Within MACE-MPA-0 (machine-learned potential), Ti₆NO₂ in P-31m, No. 162 is found to have a min. optical phonon freq. at Γ (imag. as negative) of 141.9 cm⁻¹. Gallium incorporated on the palladium sublattice (Ga_Pd) (site 2 of 2) in Pd₂Al in Pnma, No. 62 (substitution level 1/16) was studied in DFT-r2SCAN, where its substitution energy equals 0.45 eV. Within WC, ScV₂Ga₄(101) surface in I4/mmm, No. 139 (4.0-Å-thick slab) is found to have a N(E) within ~0.2 eV of E_F of 0.984 states/eV per atom. Within DFT-r2SCAN, CoNi₂Ga₆(10-10) surface in P-3m1, No. 164 (6.9-Å-thick slab) is found to have a WF of 4.49 eV. Within rMS-RPBEl, D024 TiPd₃ is found to have a N(E) within ~0.4 eV of E_F of 0.384 states/eV per atom. The neutral cobalt vacancy (V_Co) (next to 11 Co and 1 Ge) in Co₈Ge in I4/mmm, No. 139 (27-atom host supercell, Ge-rich regime) was studied in DFT-r2SCAN, where its formation enthalpy equals 1.57 eV. Within DFT-PBEsol, the (110) surface of Sc4FeGa in C2/c (12.5 Å film) is found to have a WF of 3.54 eV. Li₉SiGe₂ in Immm, No. 71 was studied in optPBE-vdW, where its enthalpy of formation equals -0.32 eV per atom. Nb8Sn in I4/mmm was studied in DFT-PBEsol, where its elastic stiffness coefficient c33 equals 246.0 GPa, its elastic stiffness coefficient c44 equals 51.06 GPa, its Voigt-Reuss-Hill Poisson ratio ν_VRH equals 0.395, its longitudinal sound speed in the polycrystalline material equals 5.030 km s⁻¹, its transverse acoustic velocity v_T in polycrystalline form equals 2.099 km s⁻¹ and its elastic-constant Debye temperature T_D equals 270.0 K. Within SevenNet-0 (machine-learned potential), Cd₂AlGaAs₂S₂ in Pm, No. 6 is found to have an alloy formation enthalpy from the R3m parent compounds CdGaAsS and CdAlAsS of -2.594 meV per atom. Within DFT-PBEsol, Au substituting for Co in Mn2CoAl in F-43m (1 in 8) (remark: doubtful) is found to have a substitution energy of 1.25 eV. Au₆MgCu₇ in Amm2, No. 38 was studied in DFT-HSE06, where its N(E) within ~0.4 eV of E_F equals 0.242 states/eV per atom. Within DFT (LDA), the neutral indium vacancy (V_In) (site 3 of 4) in In₂AlPAs₂ in P3m1, No. 156 (48-atom supercell, referenced to the pure elements) (remark: doubtful: it includes the strain energy of another functional's geometry) is found to have a formation enthalpy of 3.21 eV. Within DFT-r2SCAN, Tl substituting for Cd (site 4 of 4) in Cd4Zn4SSe7 in Pm (1 in 8) is found to have a computed energy gap between occupied and unoccupied states of 0.000 eV. Within r²SCAN+SOC, chlorine incorporated on the oxygen sublattice (Cl_O) in AgCd₂GaO₄ in I-42m, No. 121 (substitution level 1/16) is found to have a N(E) within ~0.4 eV of E_F of 0.050 states/eV per atom. Within DFT-r2SCAN, iron incorporated on the titanium sublattice (Fe_Ti) in NiAs-type titanium(II) selenide (substitution level 1/18) (remark: doubtful: the cells may be in different spin or electronic states, so their differences needn't come from the stated change) is found to have an a-axis lattice constant of 3.544 angstrom, a unit cell dimension c of 6.578 angstrom and a change in average atomic volume of 4.317 %.